First-principles data

hybrid DFT (HSE06) predicts that S on N's site next to Si on Al's site in wurtzite AlN [P63mc] (charge +1, spin 1/2, about Cs symmetry, nucleus: Si with 3 N at 1.77 to 1.78 Å and 1 S at 2.30 Å, part of the defect and with the most spin) (remark: the isotropic part lacks core polarization) has an eigenvalue of A(²⁹Si) closest to zero of -248 MHz, a ²⁹Si A-tensor principal component of second-largest magnitude of -248 MHz and a ²⁹Si A-tensor eigenvalue of greatest magnitude of -381 MHz. rev-vdW-DF2//r2SCAN+rVV10 gives the etch step (*N)(*O)2Si(NH2) + HF(g) + HF(g) → (*N)(*O)SiF(NH2) + *OH + HF(g) (HF breaking the Si-O back bond, with a second HF as the proton's relay) on amorphous Si2N2O surface with 1.7 NH2/nm², 3.4 OH/nm² and 3.4 NH/nm² (attack on the 1.63 Å bond of the Si with pre-reaction bonds to O (1.63, 1.64 Å) and N (1.71, 1.72 Å), in a cell of 1.18 nm²) (remark: not checked against measurements; a better way to the gas may need less; its edge-sharing tetrahedra may be unusually reactive; one patch of a glass that a learned potential made; one site of one small amorphous model; the surface is metastable, as it has a lower form) a desorption energy E_des of the volatile product of 0.65 eV.